Relaxed structures from a DFT study of interstitial F near the interface of amorphous HfO2 on amorphous InGa3Zn2O8

They can include metastable forms and reference structures, such as a clean host or a free molecule. Learned potentials proposed many of the starting structures, and made any amorphous part.

A periodic cell (FGa60Hf80In20O320Zn40, charge +1), relaxed in HSE06:
521
Lattice="11 11 0 -11 11 0 0 0 25.96" pbc="T T T"
O -4.765 8.424 0.024
O 6.268 8.395 0.004
Ga 0.857 4.848 0.151
Ga 0.866 15.849 0.166
O 0.629 1.338 0.392
O 0.648 12.34 0.389
Ga -9.203 9.37 0.557
Ga 1.802 9.363 0.553
O 4.516 5.745 0.716
O -6.714 10.982 0.663
O 4.295 10.985 0.66
O 4.5 16.75 0.737
O -0.721 5.848 0.927
O 0.457 8.122 0.863
O -7.579 8.454 0.909
O 3.437 8.456 0.896
O -0.724 16.851 0.931
O 0.465 19.116 0.854
Zn -6.224 12.88 0.983
Zn 4.775 12.889 0.984
In -1.243 2.435 1.096
In -1.23 13.425 1.093
O -3.269 9.951 1.296
O 7.719 9.962 1.283
O 1.827 5.514 1.633
O -3.819 5.845 1.704
Zn -3.693 11.835 1.685
Zn 7.301 11.846 1.688
O 1.82 16.513 1.656
O -3.814 16.845 1.692
Zn -3.926 7.96 1.766
Zn 7.075 7.964 1.766
In -1.201 9.785 1.817
In 9.787 9.793 1.817
O -9.952 10.376 1.953
O 1.071 10.377 1.953
Zn -5.288 15.563 2.035
Ga -6.5 9.757 2.078
Ga 4.503 9.771 2.085
Ga -9.594 12.285 2.135
Ga 1.424 12.289 2.133
O -4.765 13.61 2.129
O 6.224 13.621 2.138
Zn 5.694 15.579 2.067
O -7.845 13.021 2.172
O 3.169 13.025 2.184
Ga 0.518 6.771 2.251
Ga 0.507 17.775 2.253
O -1.996 18.775 2.346
O 0.603 3.025 2.385
In 3.476 6.758 2.417
O -1.995 7.764 2.356
O 0.609 14.02 2.395
O -2.077 3.733 2.543
Ga -2.102 5.623 2.528
O -1.633 11.845 2.461
O 9.353 11.847 2.463
O -2.057 14.735 2.533
Ga -2.102 16.624 2.519
In 3.459 17.758 2.45
Zn 2.604 3.842 2.656
Zn 2.618 14.839 2.701
O -5.785 8.067 2.855
O 5.221 8.067 2.851
O -5.22 11.038 2.965
O 5.786 11.045 2.971
O 1.746 7.835 3.131
O 1.718 18.842 3.142
O 4.232 4.895 3.326
O 4.22 15.907 3.373
O -0.393 5.793 3.537
O -7.652 10.142 3.469
O 3.364 10.156 3.485
O -0.406 16.799 3.542
Zn -3.417 13.892 3.574
Zn 7.557 13.89 3.598
Ga -9.488 9.645 3.724
Ga 1.532 9.645 3.717
Zn -6.966 11.984 3.676
Zn 4.068 12.008 3.699
Ga 0.159 4.063 3.872
Ga 0.152 15.069 3.873
O -0.693 9.621 3.969
O -0.703 20.621 3.967
O -9.828 11.745 4.082
O 1.192 11.747 4.08
O -2.795 6.036 4.308
O -2.817 17.042 4.29
Ga -4.243 10.641 4.444
In -1.953 7.949 4.493
Ga 6.75 10.646 4.459
In -0.889 11.778 4.481
In 10.085 11.767 4.489
In -1.955 18.947 4.49
O 1.899 4.264 4.555
O 1.885 15.264 4.572
Ga -5.56 7.875 4.7
Ga 5.46 7.862 4.695
O -3.907 8.878 4.685
O 7.095 8.881 4.677
O 3.496 6.868 4.893
O -2.942 11.922 4.929
O 8.032 11.943 4.943
O 3.461 17.89 4.887
O -0.751 2.941 5.008
O -0.742 13.952 5.028
Ga 3.49 5.014 5.096
O -4.326 14.541 5.082
O 6.625 14.558 5.094
Ga 3.447 16.049 5.161
O -7.317 12.912 5.265
O 3.703 12.973 5.266
Ga -3.787 5.192 5.55
O 1.606 9.27 5.57
Ga -3.775 16.188 5.558
O 1.613 20.305 5.586
O -5.105 6.438 5.705
O 5.928 6.455 5.741
O -5.113 11.254 5.95
O 5.869 11.236 5.963
In -9.1 12.224 6.019
In 1.917 12.282 5.999
Ga 2.78 8.026 6.097
Zn -5.841 13.77 6.074
Ga 2.757 19.024 6.121
Zn 5.078 13.917 6.163
O -6.429 8.691 6.32
O 4.572 8.704 6.324
O -1.257 7.876 6.453
O -0.181 11.323 6.547
O -1.278 18.896 6.455
O -0.209 0.305 6.553
O 4.224 4.434 6.693
Zn 0.001 9.33 6.654
Ga -3.484 12.087 6.737
Zn 0.014 20.31 6.686
Ga -0.58 3.366 6.771
Ga 7.445 12.099 6.756
Ga -0.535 14.392 6.791
O 4.074 15.537 6.841
Ga -6.254 10.381 7.059
Ga 4.734 10.395 7.098
O 1.019 2.601 7.317
O -0.554 5.107 7.275
O -3.122 5.207 7.296
O 1.064 13.637 7.323
O -0.437 16.136 7.286
O -3.026 16.17 7.268
Zn -5.352 7.218 7.406
Zn 5.644 7.303 7.412
O -7.956 11.007 7.387
O 3.018 11.018 7.364
O -1.931 2.308 7.56
Ga -1.951 6.639 7.636
O -4.628 13.277 7.572
O -1.878 13.306 7.571
O 6.314 13.317 7.569
Ga -1.85 17.587 7.608
O 2.066 7.455 7.709
O 2.049 18.439 7.712
O 8.293 10.749 7.787
O -2.667 10.751 7.792
Zn 0.864 6.022 7.982
O 7.377 7.639 8.247
O -3.603 7.658 8.218
Ga -1.049 11.621 8.205
Ga 9.902 11.626 8.19
Zn 0.94 16.895 8.276
Ga 4.364 4.697 8.525
O -5.207 10.364 8.558
O 5.768 10.4 8.6
In -3.321 3.606 8.67
O 0.396 9.82 8.655
In -3.274 14.58 8.669
O 0.423 20.834 8.677
O 2.441 4.752 8.834
Ga -3.544 9.41 8.848
Ga 4.205 15.67 8.778
O -6.449 6.674 8.899
O 4.48 6.654 8.868
Ga 7.441 9.414 8.854
Ga -8.788 10.385 8.907
Ga 2.189 10.371 8.879
Zn 1.781 13.655 9.031
F -7.024 13.754 9.019
Zn 1.525 2.8 9.077
O -0.811 6.915 9.198
Zn -5.313 12.329 9.171
Zn 5.461 12.536 9.177
O 3.773 13.876 9.165
O -0.798 17.894 9.205
O -4.988 15.641 9.431
Ga 2.848 18.405 9.446
Ga 2.832 7.47 9.467
O -7.567 9.201 9.62
O 3.465 9.22 9.552
O 6.001 15.63 9.593
O 2.386 16.471 9.595
O 2.072 5.681 9.877
O -9.048 11.87 9.936
Ga -0.291 8.704 10.014
O 1.96 11.782 9.982
O -1.051 11.985 10.036
O 9.893 11.995 10.02
Ga -0.267 19.703 10.014
In 6.32 6.64 10.15
O -2.065 9.342 10.127
O 8.95 9.309 10.125
O -3.761 13.039 10.115
O 7.172 13.053 10.08
In -4.692 6.638 10.211
O -2.153 4.167 10.433
O -2.139 15.165 10.435
O -4.586 8.84 10.477
O 6.417 8.835 10.475
O 1.346 7.927 10.636
O 1.331 18.821 10.602
Ga -1.442 5.867 10.664
Ga -6.154 9.854 10.719
Ga 4.868 9.902 10.676
O -6.187 11.685 10.73
Ga -1.444 16.87 10.674
O 1.059 3.142 10.849
O 4.841 11.718 10.79
O 1.144 14.158 10.77
Ga -2.624 11.918 11.036
Ga 8.297 11.939 11.009
Zn 0.476 0.495 11.127
O -2.852 6.873 11.144
Zn 0.513 11.422 11.162
In -7.691 12.933 11.228
In 3.322 13.009 11.219
O -2.87 17.843 11.152
Ga 1.853 15.827 11.4
Zn 7.174 14.474 11.531
O 3.536 3.974 11.556
Zn -3.67 14.463 11.609
Ga 1.782 4.724 11.652
Ga -3.056 8.811 11.678
Ga 7.944 8.8 11.671
O 3.535 15.031 11.71
O -0.022 16.325 11.683
O -0.11 5.317 11.785
O 5.085 6.625 11.82
O 0.123 20.635 11.841
O -5.919 6.685 11.889
O 0.037 9.601 11.878
In -0.812 3.165 12.082
In -0.666 14.142 12.053
O -3.308 10.69 12.215
O 7.704 10.681 12.201
O 4.499 9.338 12.366
O -6.459 9.392 12.435
Ga 4.72 5.004 12.467
Ga 1.111 8.053 12.523
O -2.572 13.085 12.514
O 8.32 13.111 12.496
Ga 1.135 19.044 12.491
Ga 4.72 16.07 12.555
O -0.029 1.325 12.822
O 0.021 12.28 12.833
O 2.106 17.325 12.819
O 2.071 6.316 12.856
O -8.211 11.925 12.937
O 2.837 11.951 12.933
O -4.803 15.057 12.944
O 6.222 15.128 12.988
Zn 5.676 8.015 13.161
Zn -5.299 8.052 13.221
O 7.58 8.226 13.35
O 1.321 3.755 13.368
O -3.399 8.239 13.361
O 1.266 14.715 13.357
O -0.417 18.418 13.385
O -0.411 7.431 13.476
Zn -0.626 10.421 13.493
Zn 10.4 10.429 13.458
Zn 3.47 10.213 13.627
Zn -7.561 10.204 13.671
O -1.302 15.215 13.795
O -1.279 4.164 13.892
Hf 0.203 5.545 13.945
Hf 0.247 16.532 13.865
Hf 1.546 1.932 14.124
O 2.116 8.607 14.062
Hf -3.584 11.79 14.107
Hf 7.411 11.792 14.097
Hf 1.585 12.937 14.119
O 2.099 19.618 14.059
O 4.269 5.211 14.305
O 4.302 16.251 14.397
Zn -2.091 18.463 14.518
Zn -2.092 7.496 14.558
Hf 3.172 6.907 14.715
O 8.94 10.678 14.717
O -5.272 13.015 14.72
O 5.733 13.023 14.721
Hf 3.175 17.931 14.721
O -2.082 10.671 14.754
O -6.084 7.941 14.987
O 4.922 7.907 14.95
O -10.439 10.829 15.049
Hf -5.29 15.007 15.037
O 0.525 10.774 15.076
Hf 5.74 15.013 15.064
O -4.871 10.611 15.282
O 6.121 10.606 15.259
O -2.516 13.128 15.334
O 1.649 5.678 15.401
O 8.457 13.113 15.351
O 1.653 16.689 15.36
O 3.299 10.58 15.521
O -7.984 13.422 15.503
O 3.045 13.449 15.509
O -3.668 5.035 15.634
O -7.703 10.57 15.557
O -3.692 16.041 15.566
O -0.931 16.949 15.602
O -0.943 5.937 15.675
O 0.378 2.225 15.757
O 0.426 13.169 15.775
Hf -1.879 15.091 15.793
Hf -1.864 4.055 15.875
Hf -1.054 11.843 16.121
Hf 9.944 11.845 16.103
Hf -6.394 11.973 16.132
Hf 4.599 11.983 16.117
O -3.05 18.883 16.149
O -3.051 7.892 16.175
Hf 1.578 9.446 16.161
Hf -9.445 9.459 16.175
Hf 6.159 8.847 16.421
Hf -4.843 8.856 16.453
O 2.716 7.675 16.603
O 2.699 18.686 16.603
O -0.002 8.108 16.731
O -0.011 19.1 16.703
O -5.608 14.94 17.017
O 5.401 14.944 17.049
O -0.052 15.112 17.043
O -0.04 4.112 17.102
Hf 0.68 6.204 17.124
Hf 0.669 17.192 17.074
Hf 1.826 2.987 17.166
Hf 1.827 13.981 17.162
O 5.478 7.174 17.541
O -0.913 10.38 17.518
O 10.127 10.373 17.481
O -5.518 7.18 17.573
O -5.046 12.204 17.618
O 5.939 12.196 17.613
O -2.564 15.277 17.701
Hf -1.873 19.487 17.737
O -2.565 4.257 17.773
Hf -4.155 5.607 17.829
Hf -1.872 8.486 17.764
Hf -4.157 16.616 17.798
O -1.467 1.828 17.878
O -6.074 9.714 17.92
O -3.524 9.677 17.924
O 4.943 9.692 17.917
O 7.487 9.691 17.882
O -8.861 10.076 17.912
O 2.154 10.089 17.895
O -1.476 12.836 17.886
O -7.498 12.868 17.89
O 3.489 12.864 17.891
O 2.182 4.82 18.029
O 2.163 15.827 18.005
Hf -7.322 8.074 18.444
Hf 3.684 8.067 18.441
O 1.06 1.757 18.553
O 1.043 12.771 18.569
O -2.761 6.83 18.7
O -2.766 17.843 18.674
Hf -5.722 13.834 18.802
Hf 5.269 13.822 18.81
Hf -0.936 3.635 18.941
O -0.245 5.747 18.947
Hf -0.95 14.65 18.895
O -0.252 16.761 18.904
O 1.653 7.494 18.989
O 1.657 18.509 18.992
Hf -4.591 10.937 19.224
Hf 6.402 10.923 19.208
Hf 10.076 11.403 19.242
Hf -0.927 11.427 19.259
Hf -8.316 11.487 19.32
Hf 2.667 11.49 19.322
O -4.93 15.758 19.407
O 6.096 15.731 19.451
O -0.868 19.435 19.537
O -0.868 8.413 19.56
O 3.833 6.442 19.675
O 3.829 17.432 19.667
O -4.085 13.095 19.802
O 6.906 13.077 19.801
Hf 1.781 5.606 19.94
Hf 1.774 16.621 19.918
O -6.364 11.93 19.986
O 4.62 11.923 19.984
O -7.733 9.413 20.094
O 3.259 9.407 20.087
O -2.637 10.806 20.12
O 8.361 10.79 20.099
O -10.224 10.786 20.186
O 0.773 10.772 20.174
O 0.748 3.871 20.333
O -2.12 4.511 20.325
O 0.723 14.898 20.315
O -2.149 15.526 20.258
O -1.108 2.052 20.446
O -6.806 14.434 20.434
O 4.188 14.433 20.44
Hf -1.543 17.5 20.439
Hf -1.543 6.499 20.471
Hf 0.961 8.76 20.516
O -1.137 13.087 20.458
Hf 0.961 19.767 20.511
O -4.861 9.744 20.921
O 6.138 9.743 20.92
O -8.614 12.579 21.13
O 2.357 12.597 21.132
Hf 4.74 5.318 21.177
Hf 4.724 16.322 21.189
O 0.41 6.78 21.285
O -2.949 7.685 21.335
Hf -3.39 14.257 21.284
Hf 7.553 14.278 21.277
O 0.404 17.79 21.265
O -2.944 18.683 21.315
Hf 0.579 2.243 21.521
Hf 0.558 13.293 21.527
O 2.648 16.588 21.743
O 2.664 5.59 21.756
Hf -2.906 9.629 21.803
Hf 8.097 9.626 21.794
Hf -6.625 9.049 21.87
Hf 4.372 9.046 21.861
O -0.731 9.459 21.935
O -0.736 20.458 21.927
O -4.382 4.923 22
O -5.726 7.182 22.013
O 5.288 7.179 22.005
Hf -6.775 13.003 21.999
Hf 4.199 13.004 22.002
O -4.364 15.906 21.968
O 2.282 8.436 22.139
O 2.28 19.435 22.137
O -1.881 5.745 22.535
O -6.745 10.964 22.532
O 4.234 10.961 22.524
O -4.764 13.147 22.511
O 6.207 13.155 22.513
O -1.871 16.714 22.478
O -2.318 2.794 22.895
O -2.292 13.8 22.925
O -6.755 14.963 22.895
O 4.224 14.969 22.902
Hf -3.772 17.68 22.936
Hf -3.785 6.697 22.967
O 0.49 3.433 23.116
Hf 1.633 6.771 23.076
O 0.486 14.468 23.125
Hf 1.631 17.767 23.068
O 0.433 0.916 23.232
O 0.425 11.936 23.234
O -3.879 8.743 23.456
O 7.157 8.719 23.459
O -2.333 10.743 23.484
O 8.664 10.744 23.477
Hf -0.338 10.149 23.735
Hf -0.346 21.14 23.73
Hf -1.314 4.318 23.811
Hf -1.329 15.36 23.844
O 0.355 8.212 23.985
O -6.755 8.921 24.016
O 4.264 8.923 24.007
O -7.824 12.707 24.019
O 3.171 12.708 24.02
O 0.348 19.209 23.977
O 3.094 6.352 24.412
Hf -3.892 13.217 24.411
Hf 7.097 13.226 24.404
O 3.09 17.354 24.407
O 0.291 5.785 24.487
O -5.224 5.975 24.476
O 5.784 5.968 24.452
O 0.302 16.791 24.498
Hf -7.064 10.859 24.562
Hf 3.932 10.86 24.558
Hf 1.279 2.155 24.67
O -4.909 11.322 24.716
O 6.087 11.322 24.698
Hf 1.276 13.172 24.666
O -2.549 17.665 24.729
Hf 4.136 4.48 24.771
O -2.599 6.763 24.779
Hf 4.136 15.489 24.779
O -2.97 3.989 24.976
O -9.07 10.319 24.972
O 1.934 10.307 24.965
O -2.977 14.971 25.001
Hf -3.503 9.931 25.129
Hf 7.492 9.936 25.12
Hf 4.626 7.456 25.34
Hf -0.816 7.358 25.384
Hf -6.391 7.46 25.361
O -5.578 14.017 25.409
O 5.424 14.021 25.406
Hf -0.811 18.358 25.385
O -0.332 3.488 25.512
O 2.322 3.815 25.456
O -1.391 9.43 25.487
O -0.326 14.495 25.521
O 2.328 14.82 25.465
O -1.405 20.416 25.481
Zn -3.768 5.518 25.794
Zn -3.781 16.517 25.783
O -2.77 12.34 25.894
O 8.218 12.356 25.891
